- Pt4In (space group I4/m): r²SCAN field gradient Vzz (In) 0.61 ×10²¹ V/m², field gradient's asymmetry (In) 0.00, quadrupole coupling size (In) 11.4 MHz, highest NQR line (In) 1.90 MHz
- Li2PbGeO4 (space group No. 31): r²SCAN energy above hull 25 meV/atom, cohesive energy 4.54 eV/atom, density 5.94 g/cm³, formation energy with spin-orbit coupling -1.851 eV/atom
- BaSrPb2Br8 (space group No. 47): r2SCAN+rVV10 quadrupole coupling size (Sr) 6.54 MHz, highest NQR line (Sr) 1.08 MHz, field gradient Vzz (Pb) -0.71 ×10²¹ V/m², field gradient's asymmetry (Pb) 0.19
- Hf2AlGe3 (space group No. 38): r²SCAN energy of formation -0.5 eV per atom
- Ra2OsH6 (space group Fm-3m): r²SCAN mean Bader charge (Ra) 1.48 e, mean Bader charge (Os) 0.08 e, mean Bader charge (H) -0.51 e
- BaLaAuTe3 (space group No. 62): r2SCAN+rVV10 band centre from the valence band top (filled shells, Au 5d) -4.17 eV, electrons per atom (filled shells, Te 5s) 1.8, band centre from the valence band top (filled shells, Te 5s) -10.62 eV, electrons per atom (filled shells, Te 5p) 4.8, band centre from the valence band top (filled shells, Te 5p) -2.05 eV
- Sr2PdSi (space group No. 38): r²SCAN states at the Fermi level per eV per atom of its element (Sr 4d) 0.46, states at the Fermi level per eV per atom of its element (Pd 4d) 0.23, states at the Fermi level per eV per atom of its element (Si 3p) 0.62
- CsNaReH9 (space group No. 62): HSE calculated band gap 6.2 eV
- Ca2In2O5 (space group No. 46): r2SCAN shifted to the HSE06 gap refractive index at 589 nm (along a) 1.98, refractive index at 589 nm (along b) 1.97, refractive index at 589 nm (along c) 1.97
- C9H19O4PSi (space group P21): r2SCAN+rVV10 electrons per atom (filled shells, P 3p) 1.3, band centre from the valence band top (filled shells, P 3p) -5.45 eV, electrons per atom (filled shells, O 2p) 4.7, band centre from the valence band top (filled shells, O 2p) -3.39 eV
- LaYCo4B4 (space group P4/mmm): r²SCAN electrons per atom (filled shells, La 5d) 2.1, band centre from the Fermi level (filled shells, La 5d) -2.90 eV, electrons per atom (filled shells, La 4f) 0.2, band centre from the Fermi level (filled shells, La 4f) -2.05 eV, electrons per atom (filled shells, Y 4d) 2.0, band centre from the Fermi level (filled shells, Y 4d) -3.29 eV
- Ca3Cu6Al2 (space group No. 229): r²SCAN states at the Fermi level per eV per atom of its element (Ca 3d) 0.57, states at the Fermi level per eV per atom of its element (Cu 3d) 0.13, states at the Fermi level per eV per atom of its element (Al 3p) 1.08
- BaLaRh2In4 (space group No. 38): r²SCAN mean Bader basin volume (Ba) 25.3 Å³, mean Bader basin volume (La) 24.2 Å³, mean Bader basin volume (Rh) 23.4 Å³, mean Bader basin volume (In) 24.6 Å³
- Cu2AuPSe4 (space group No. 121): r²SCAN nearest neighbours (P–Se) 2.28 Å, nearest neighbours (Cu–Se) 2.40 Å, nearest neighbours (Au–Se) 2.61 Å
- Zr2Mn2In (space group No. 65): r²SCAN interband ε2 (3 eV) 14, interband ε2 (5 eV) 7.9
- Sc5Pd6Cu (space group No. 71): r²SCAN plasma frequency 4.90 eV, rms Fermi velocity 5.14 ×10⁵ m/s, resistivity times mean free path 11.2 ×10⁻¹⁶ Ω m², lowest plasma frequency 4.83 eV, highest plasma frequency 5.05 eV, resistivity times mean free path along best axis 10.6 ×10⁻¹⁶ Ω m²
- NiPt6Cu5 (space group P2/m): r²SCAN states at the Fermi level 0.66 per eV per atom
- BiP2O7 (space group No. 4): r²SCAN mean Bader charge (Bi) 2.40 e, mean Bader charge (P) 3.87 e, mean Bader charge (O) -1.45 e
- NaMn3(CO3)4 (space group No. 155): r2SCAN+U site moments (Mn) 4.03 μB
- C17H15IO2S (space group No. 2): r2SCAN+rVV10 energy above hull 198 meV/atom, cohesive energy 4.98 eV/atom, density 1.86 g/cm³, formation energy with spin-orbit coupling -0.082 eV/atom
- V(BF4)2 (space group C2/m): HSE sizes of the largest moments within atomic spheres (V) 2.31 μB
- Te2Se (space group No. 58): r2SCAN+rVV10 shifted to the HSE06 gap calculated onset above band gap 0.52 eV, onset of direct absorption at 10 per μm 1.42 eV, direct absorption at 589 nm 68 per μm, efficiency of an ideal solar cell 0.5 μm thick by direct absorption 11.9 %
- U3Co2Si7 (space group No. 65): r²SCAN field gradient Vzz (Co) 0.91 ×10²¹ V/m², field gradient's asymmetry (Co) 0.65, quadrupole coupling size (Co) 9.29 MHz, highest NQR line (Co) 1.90 MHz
- La2Ru3Ir (space group No. 166): r²SCAN plasma frequency 3.14 eV, rms Fermi velocity 2.59 ×10⁵ m/s, resistivity times mean free path 15.7 ×10⁻¹⁶ Ω m², lowest plasma frequency 2.82 eV, highest plasma frequency 3.29 eV, resistivity times mean free path along best axis 14.8 ×10⁻¹⁶ Ω m²